Q: What does r²SCAN+rVV10 give for Ta/Cu(100) (single adatom, 1.5% biaxial tensile strain) (remark: this method missed its lab check on metal adatoms; functionals disagree on its spin)?
A: The adatom adsorption energy E_ads (gas-phase atom as zero, negative if bound) is -4.633 eV.